When an unsupported (101) slab of rutile SnO₂ (space group P42/mnm) containing 6 cation layers (O → NH substitution, 1 per 27 Å² on each side) is calculated with r2SCAN+rVV10 (remark: not checked against measurements), the surface stress along the cell's 4.75 Å edge (positive if tensile) is 2.69 N/m, the surface stress perpendicular to the cell's 4.75 Å edge (positive if tensile) is 2.11 N/m and the magnitude of the shear surface stress along the cell's 4.75 Å edge is 0.00 N/m. When a free-standing α-Al₂O₃(011̄2) slab (corundum, R3̄c) with 8 cation layers (H₂O adsorbed on both surfaces at 1 per 24 Å² each, indexed to lattice parameters 4.8, 4.8 and 13.0 Å) is calculated with r2SCAN+rVV10 (remark: not checked against measurements), the surface stress along the cell's 4.75 Å edge (positive if tensile) is 1.57 N/m, the surface stress perpendicular to the cell's 4.75 Å edge (positive if tensile) is 1.78 N/m and the magnitude of the shear surface stress along the cell's 4.75 Å edge is 0.77 N/m.